## V$_{7}$ZnO$_{12}$ [P$\bar{1}$, triclinic]
PBE+U results
net magnetic moment: 0.15 μB/atom

## W$_{4}$VN$_{5}$ [I4/m, tetragonal], at 1.5 GPa
DFT (PBEsol) results
remark: doubtful
net magnetic moment: 0.21 μB/atom

## AsFeO$_{2}$S [Pmm2, orthorhombic]
rev-vdW-DF2 results
net magnetic moment: 0.57 μB/atom

## MnPt$_{2}$CoB$_{2}$ [Cm, monoclinic], on the lattice of MnFe2CoB2
DFT (PBEsol) results
net magnetic moment: 0.29 μB/atom

## Fe$_{4}$InAlB$_{4}$ [Cmmm, orthorhombic]
WC results
remark: not the ground state
net magnetic moment: 0.52 μB/atom

## WCr$_{3}$O$_{8}$ [Cmmm, orthorhombic], -1.6% biaxial strain in the (001) plane
DFT (PBEsol) results
net magnetic moment: 0.66 μB/atom

## Sr$_{2}$LuFeO$_{5}$ [Ima2, orthorhombic]
r2SCAN meta-GGA results
net magnetic moment: 0.00 μB/atom

## Na$_{2}$NiTiO$_{4}$ [P2/m, monoclinic], +1.5% biaxial strain in the (100) plane, other dimensions held
DFT (PBE) results
net magnetic moment: 0.25 μB/atom

## WCoB [Pnma]
DFT (PBE) results
net magnetic moment: 0.00 μB/atom

## MnZnTiO4 [P4122]
r2SCAN meta-GGA results
net magnetic moment: 0.00 μB/atom

## K$_{2}$Co$_{4}$Zn$_{2}$O$_{7}$ [P4$_{2}$/mnm, tetragonal]
PBE+U results
net magnetic moment: 0.00 μB/atom

## hcp Ni [P63/mmc]
r2SCAN meta-GGA results
net magnetic moment: 0.73 μB/atom
experiment: Ni (Fm-3m): saturation moment per atom 0.606 μB (extrapolated to 0 K)

## TiTaO$_{4}$ [P$\bar{4}$m2, tetragonal], on the lattice of ScTaO4
DFT (PBE) results
net magnetic moment: 0.15 μB/atom

## stranskiite (CuZn$_{2}$As$_{2}$O$_{8}$)
r2SCAN meta-GGA results
net magnetic moment: 0.08 μB/atom

## MnPt$_{2}$Co [P3m1, trigonal]
r2SCAN meta-GGA results
remark: not the ground state
net magnetic moment: 1.55 μB/atom

## S2Se2VW [P3m1, no. 156], +2% (0001) biaxial strain
r2SCAN+rVV10 results
net magnetic moment: 0.16 μB/atom